Computed values

MACE-MPA-0 (machine-learned potential) run on In2SeS (P4/mmm), 3 + 3 superlattice finished: volume = 24.6 Å^3/atom